First-principles data

hydroxylated wurtzite ZnO(10-10), with 3.0 terminal OH, 3.0 bridging OH and 3.0 H2O per nm², F atom (in F5W; bonded to W; accepting an H bond from O; one of 4 alike) of the adsorbed product of the step O-H* + WF6 → O-WF5* + HF, coverage 0.75 per nm²
functional: r²SCAN+rVV10
remark: the product may have lower forms
fluorine–tungsten bond length: 1.90 Å
accepted H-bond length (H···acceptor, O donor): 1.79 Å
Δz above the uppermost heavy atom of the adsorbate-free surface: 2.0 Å